First-principles data

Within GGA-PBEsol, the N_{C} defect (site 1 of 3) in NbZr4C5 [R-3m] (5% N) is found to have a density of states within about 0.4 eV of the Fermi energy of 0.233 states/eV per atom.
Within optB86b-vdW, SrCuPtGe2 [I-4m2] is found to have a density of states within about 0.2 eV of the Fermi energy of 0.487 states/eV per atom.
Zr substituting for V in TaV2C2 [R-3m] (1 in 14) was studied in HSE, where its substitution energy E_sub equals -0.06 eV.
The La_{Ca} defect (next to 4 Ca and 12 Pd) in ordered Ba0.25Ca0.75Pd2 [P3m1] (1 in 9) was studied in r²SCAN, where its density of states within about 0.4 eV of the Fermi energy equals 0.353 states/eV per atom.
A (001)-oriented surface of Mo6Nb5Ti [Immm] (13.5 Å film) was studied in vdW-DF3-opt2, where its density of states within about 0.2 eV of the Fermi energy equals 0.969 states/eV per atom.
A (100)-oriented film of MoTa3 (about 9 Å thick ({110} on the underlying cubic axes), with Cr for the outermost Mo) was studied in GGA-PBEsol, where its density of states within about 0.2 eV of the Fermi energy equals 1.079 states/eV per atom.
Within r2SCAN+D3(BJ)-ATM, the Si_{In} defect in InSc3Y2N6 [Pmmm] (1 in 4) is found to have a substitution energy E_sub of -0.36 eV.
Within GGA-PBEsol, the Mn_{Bi} defect in BiSc4Te3 [I4/mmm] (1 in 4) is found to have a density of states within about 0.4 eV of the Fermi energy of 0.589 states/eV per atom.
Within r2SCAN+D3(BJ), Sn3Ge2S5Se5 [Cm] is found to have a me* of 0.49 mₑ.
The neutral V_{Mg} defect (13-fold site) in Al2Ga4Ag2Mg3 [P-3m1] (44-atom cell, from the pure elements) was studied in BEEF-vdW (remark: doubtful: it includes the strain energy of another functional's geometry), where its E_form equals 0.47 eV.
Within AM05, ordered Mg0.2Hg0.8Se [F222] is found to have a calculated energy separation between the highest filled and lowest empty states of 0.000 eV.
MoNb2Ti [F-43m] was studied in r2SCAN+rVV10, where its density of states within about 0.2 eV of the Fermi energy equals 1.468 states/eV per atom and its average electron speed at the Fermi level equals 4.595 10⁵ m/s.
The Hg_{Al} defect (site 6 of 6) in Al6Cu3Co [P3m1] (1 in 18) was studied in AM05 (remark: doubtful: it includes the strain energy of another functional's geometry), where its substitution energy E_sub equals 0.84 eV.
ordered W0.25Mo0.75Se2 [Cm] was studied in rev-vdW-DF2, where its enthalpy of formation equals -0.65 eV/atom.
Ru4Co9Cu [P3m1] was studied in GGA-PBEsol, where its bulk modulus B equals 261 GPa.
CoGa2 [Cmcm] was studied in PET-OMat-S (machine-learned potential) (remark: without LO-TO splitting), where its ω_max(Γ) equals 266 1/cm.
Within GGA-PBEsol, the Ga_{Sn} defect in Sn3ZnZr5 [P63/mcm] (1 in 12) is found to have a substitution energy E_sub of 0.49 eV.
Hf2Se3 [R-3] was studied in r²SCAN, where its lattice parameter a equals 6.475 Å and its lattice parameter c equals 18.84 Å.
A (001)-oriented surface of WTa2C3 [I4/mmm] (13.2 Å film) was studied in TM, where its work function φ equals 3.84 eV.
Within HSE, CuZn11Ca2Ge4 [I4/mmm] is found to have an atomic volume of 17.3 Å3/atom.
Within r2SCAN+D3(BJ), a sheet of Sn2S3Se [Cm] (1 layer) (remark: doubtful) is found to have a me* of 0.36 mₑ.
Within PET-OMat-S (machine-learned potential), the K_{La} defect (9-fold site) in ordered La4As2.5P0.5 [I-4] (1 in 16) is found to have a substitution energy E_sub of 1.39 eV.
Within SevenNet-0 (machine-learned potential), the (10-11) surface of Hf2CN4 [P-3m1] (5.7 Å film) is found to have a surface energy σ of 0.78 J m-2.
Within HSE, Si substituting for P in In7P3As4 [R3] (1 in 6) is found to have a calculated largest energy gap near the Fermi level of 0.617 eV and a calculated energy separation between the highest filled and lowest empty states of 0.000 eV.